First-principles data

gas-phase abstraction Pt(MeCp)(CH3)3 + Cl → Pt(cyclo[C(CH2)CHCHCHCH])(CH3)3 + HCl
functional: ωB97M-V//ωB97X-D3(BJ)
remark: this method missed its lab check on transition metals' reaction enthalpies
enthalpy of reaction at 298 K: -44.2 kJ/mol
reaction free energy ΔG at 100 °C and 1 bar: -51.3 kJ/mol
reaction free energy ΔG at 200 °C and 1 bar: -53.9 kJ/mol
reaction free energy ΔG at 300 °C and 1 bar: -56.7 kJ/mol
reaction free energy ΔG at 400 °C and 1 bar: -59.6 kJ/mol

melt-quenched amorphous InGaZnO4 (quench rate 3 K/ps), O atom (neighbours Zn at 1.97 Å (which has 4 O), In at 2.08 Å (5 O), In at 2.17 Å (6 O)), pristine, quenched model 1, 1 eV broadening, energies calibrated against the measured ZnO peak
functional: r²SCAN with a full core hole
remark: not checked against measurements; a learned potential made the glass
cross section at the 1st of 3 maxima in the O K-edge NEXAFS spectrum: 0.97 Mb
X-ray absorption cross-section σ at the 2nd of 3 O K-edge peaks: 0.78 Mb
maximum cross-section of the 3rd of 3 peaks in the O K-edge absorption spectrum: 0.48 Mb

amorphous In-Ga-Zn oxide (In:Ga:Zn = 4:2:3), Zn atom (bonded to 4 O; 2.66 Å from the defect) at an O vacancy holding one H (charge -1; as H on metal; the missing O was bonded to 2 In and 1 Ga; nearest metals Ga at 1.7 Å, In at 2.1 Å, Zn at 2.7 Å, In at 3.4 Å and Zn at 3.5 Å)
functional: HSE06 on r²SCAN geometries
remark: such values missed their lab check; a learned potential made the glass; it may ionize in a larger cell; metals trap two of the electrons, and in HSE06 such forms are almost never as stable as charge +1; includes a lasting rearrangement of the glass
⁶⁷Zn NQCC (C_Q): 24.2 MHz

gaseous AlBr3(SMe2), name: tribromo(dimethyl sulfide)aluminium
functional: ωB97M-V//ωB97X-D3(BJ)
bromine 4p content of the orbital vacated by vertical electron removal: 100 %
hole-orbital RMS radius (vertical ionisation): 2.5 Å

clean Cu(111) surface, reaction C4H9S* → C4H8 + SH* at a full inhibitor layer of butanethiol (bound by BuSH → C4H9S* + ½ H2; 6.1 per nm²), in-plane cell area 1.48 nm²
functional: RPBE//r²SCAN+rVV10
remark: r2SCAN+rVV10 missed its lab check on layers' densities and losses; a higher saddle may lie on the way; its electronic state is in doubt
activation barrier: 2.37 eV

amorphous indium gallium zinc oxide (In:Ga:Zn = 1:2:1 in atomic ratio) with interstitial hydrogen, defect charge -1, H bridging Ga and Zn at 1.56 and 2.21 Å respectively, H to nearest O 2.59 Å
functional: DFT-r2SCAN
remark: a learned potential made the glass; this method's wavenumbers just missed their lab check
frequency of the highest harmonic H mode: 1871 1/cm
Bader charge on H: -0.41 e

shorted thin-film capacitor of wurtzite-structured Zn0.67Mg0.33O(0001) with N-terminated TiN(111) as top and bottom electrodes, idealized single-domain stack with sharp interfaces, film of 8 cation planes with minority cations ordered in zigzag chains, its in-plane lattice imposed on TiN (NaCl prototype)
functional: LDA on r²SCAN+rVV10 geometries
remark: the same calculation in HSE06 missed its lab check; the electrode is strained by up to 6.1%; an electrode reconstructed; a band edge is near the Fermi level in r2SCAN+rVV10, so carriers may spill into the film
electron injection barrier at the electrode from which the polarization points away: 0.01 eV
electron barrier height for polarization directed toward the interface: 0.68 eV
EF − EV at the interface that the polarisation points away from: 1.64 eV
Φp (P pointing toward the interface): 0.96 eV

AlN(10-10) with one OH on each surface Al atom and one H on each surface N atom, Cl atom (bonded to Hf; one of 4 alike) of intact adsorbed HfCl4, adsorbed at an areal density of 1.08/nm²
functional: r²SCAN ΔSCF on r²SCAN+rVV10 geometries
remark: not checked against measurements; the surface is metastable, as it has a lower form
Cl 2p3/2 binding energy shift relative to Cl bonded to Hf in gas-phase HfCl4: -2.95 eV
Cl 2p3/2 CLS in the initial-state approximation, relative to Cl bonded to Hf in isolated HfCl4 molecules: -2.00 eV
screening contribution to the Cl 2p3/2 binding energy shift with respect to Cl bound to Hf in gaseous HfCl4: -0.95 eV

amorphous Si4O5N2, reaction Si-N + H2O → Si-OH + H-N of one molecule with one Si-N bond, at one 1.76 Å bond picked as typical, with the attacked Si bonded to 3 O and 1 N, and the leaving N to 3 Si at angles of 111° and 119° to the bond
functional: r²SCAN+rVV10
remark: a learned potential made the glass
zero-point vibrational energy correction for the pre-reactive complex with respect to the separated molecule and glass: 0.08 eV
change in zero-point energy on reaction (from the free molecule and the empty glass): 0.13 eV

pseudomorphic Ag on Ir(111), 1 monolayer
functional: r²SCAN+rVV10
work function (WF): 4.97 eV
d_min between first-ML atoms and substrate Ir: 2.88 Å
Bader atomic charge averaged over the first layer: 0.05 e
magnitude of the Hirshfeld spin moment per top-layer atom: 0.00 μB
εd − EF (top layer): -4.38 eV

formation of the CrOF3⁺/F⁻ ion pair in electron collisions with free CrOF4 molecules
functional: r²SCAN-D4//ωB97X-D3(BJ)
remark: not checked against measurements
thermochemical threshold at 0 K: 9.88 eV

pristine TiN(100), (1-ethyl-1,4-cyclohexadiene)(ethylbenzene)ruthenium adsorbed on a full inhibitor layer of butanethiol (bound by BuSH → C4H9S* + ½ H2; 5.6 per nm²), less one molecule per cell,, in-plane cell area 1.78 nm²
functional: rev-vdW-DF2//r²SCAN+rVV10
remark: not checked against measurements; the reference layer relaxed to a lower form
energy change on adsorption of the intact molecule (negative if bound): -0.57 eV

gaseous Pt(CO)3(NH3), name: amminetricarbonylplatinum
functional: ωB97M-V//ωB97X-D3(BJ)
remark: not checked against measurements
ionization energy without geometry relaxation: 8.33 eV
adiabatic ionization energy: 7.39 eV
vertical electron affinity (VEA): 0.12 eV
EA (adiabatic, anion made up of loosely associated fragments): 1.16 eV
VDE of the anion (dissociated into weakly bound fragments): 1.44 eV

GaAl7N8 in Cm, Er on Ga's site, an ordered alloy
functional: DFT-r2SCAN
net atomic charge of Er from Bader analysis, defect charge state 0: 1.89 e

polar orthorhombic (Pca21) ZrO2 with Al on 6.25% of the cation sites and Ta on 6.25% of the cation sites, ε_biax = 0%, (001) film, one Zr28Al2Ta2O64 SQS, monodomain, axes: 1 long, 3 along P (P = 0 in fluorite)
functional: DFT-PBEsol
remark: not checked against measurements
piezoelectric modulus d33,f of a laterally clamped film along the surface normal: -4.62 pm/V

bare Au(111), ordered monolayer of the alkyne C20H38 (R-C≡CH → RCC* + ½ H2, R = octadecyl), 4.58 molecules per nm², 1 per cell
functional: optB88-vdW on rev-vdW-DF2 geometries
remark: not checked against measurements; noisy by about 0.05 eV; without the herringbone reconstruction
work function of the unfunctionalized surface: 5.46 eV

perovskite SrTiO3 with 2 interstitial H and 1 Sr vacancy in 4 formula units, lowest arrangement found, stress-free, space group Cm, pseudocubic axes a ≤ b ≤ c, single domain at 0 K and fixed strain
functional: r²SCAN+rVV10 with PBEsol's Born charges and ε∞
remark: this method missed its lab check; functionals disagree over twofold along one direction; the cell is polar, so this may be a frozen ferroelectric's response; omits the quantum motion that keeps real SrTiO3 non-polar
average static dielectric constant: 56.7
zero-frequency relative permittivity along a: 108
static permittivity εb: 31.9
static εr along c: 30.3

gaseous CrCl4, name: chromium tetrachloride
functional: ωB97M-V without VV10//ωB97X-D3(BJ)
molecular dipole moment: 0.00 D

V_O near the a-HfO2/a-InGaZn4O7 interface, 0.6 Å into the amorphous InGaZn4O7 from interface 1, total charge 0, reaction: the O vacancy + H2 → 2 H on its cations
functional: DFT-r2SCAN
remark: one path at one site in one model; the H2 is bound to the site; the reactants have a lower arrangement; not checked against measurements
ΔEIS vs. neutral site + H2(g): 1.17 eV

hydroxylated α-cristobalite SiO2(101) with 4.9 single silanols per nm², reaction O-Hf(NEtMe)3* + NH3 → O-Hf(NH2)(NEtMe)2* + HNEtMe (co-reactant's ligand exchange; following O-H* + Hf(NEtMe)4 → O-Hf(NEtMe)3* + HNEtMe; the grafted Hf is bonded to one O and one OH of the surface), in-plane supercell area 1.63 nm²
functional: r²SCAN+rVV10
remark: other bonds change too
d(H–N) at the TS (bond formed): 1.28 Å
d(Hf–N) at the TS (bond formed): 2.30 Å
TS bond length of the N–H bond that is cleaved: 1.34 Å
TS bond length of the Hf–N bond that is cleaved: 2.24 Å
lower bound on ν_imag at the transition state: 1312 1/cm

polar orthorhombic (Pca21) HfO2, pinned to the (111) surface mesh of the polar phase at -3% biaxial strain, own lowest-energy film orientation
functional: DFT-r2SCAN
remark: not checked against measurements
total energy difference with respect to the Pca2_1 ferroelectric film: -1.0 meV per formula unit

clean Si(100)-p(2×2) surface with asymmetric dimers, F atom (bonded to Si of the surface; F-surface Si 1.58 Å; one of 2 alike) of reacted NF3 (split into N (on Si) and 3 × F (on Si)), adsorbed at an areal density of 0.85/nm²
functional: r²SCAN+rVV10
remark: other products may be lower
height above the topmost non-hydrogen atom of the adsorbate-free surface: 1.4 Å

sublimation 1/2 Ti2(C10H15N)2(NMe2)4(s) → TiC14H27N3(g) (C10H15N has SMILES [N-2]C12CC3CC(CC(C3)C1)C2), molecular crystal, SG P21/c, 2 f.u./primitive cell
functional: rev-vdW-DF2
remark: this method missed its lab check on differences between like compounds; this functional's sublimation energies depend on the pseudopotentials
ΔE_sub (static, no vibrations): 290.1 kJ/mol
estimated sublimation enthalpy ΔH_sub at 298 K (static ΔE_sub − 2RT): 285.1 kJ/mol

Cu in place of one Co atom 0.1 Å below the Co/Si-terminated CoSi(100) surface
functional: r²SCAN+rVV10 on rescaled rev-vdW-DF2 geometries
remark: the same calculation in rev-vdW-DF2 missed its lab check on pure metals; the slab may have a lower magnetic state; the clean slab may be magnetic
E_f(Cu_Co) vs. solid Cu and FM bulk Co: 0.14 eV